Computed values

Compound; Case; Theory; Remark; Result
Ru(0001) (clean surface); "reaction Ru(EtCp)2 → C14H17Ru* + H* (by C-H scission; Ru(EtCp)2 = bis(ethylcyclopentadienyl)ruthenium) at a full inhibitor layer of butanal (bound by butanal → C4H7O* + ½ H2; 3.8 per nm²), 1.57 nm² surface unit cell"; r2SCAN+rVV10; the inhibitors move aside, over an unknown barrier; "reacting C-H distance at the transition state 1.74 Å; reacting H-Ru distance at the transition state 1.66 Å; reacting C-Ru distance at the transition state 2.29 Å"
bare Cu(111); "reaction Hf(NMe2)4 → C8H23HfN4* + H* (by C-H scission; Hf(NMe2)4 = tetrakis(dimethylamido)hafnium) at a full inhibitor layer of hexafluoroacetylacetone (enol) (bound by Hhfac → C5HO2F6* + ½ H2; 2.7 per nm²), less one molecule per cell,, 1.48 nm² cell"; r2SCAN+rVV10; "an unconfirmed saddle; the inhibitors move aside, over an unknown barrier"; "reacting C-H distance at the transition state 1.63 Å; reacting H-Cu distance at the transition state 1.85 Å; reacting C-Cu distance at the transition state 2.98 Å"
W(110) (clean surface); "reaction Hf(OtBu)4 → C16H35HfO4* + H* (by C-H scission; Hf(OtBu)4 = tetrakis(tert-butoxo)hafnium) at a full inhibitor layer of butanal (bound by butanal → C4H7O* + ½ H2; 4.0 per nm²), 1.48 nm² surface unit cell"; r2SCAN+rVV10; -; "reacting C-H distance at the transition state 1.68 Å; reacting H-W distance at the transition state 1.84 Å; reacting C-W distance at the transition state 2.38 Å"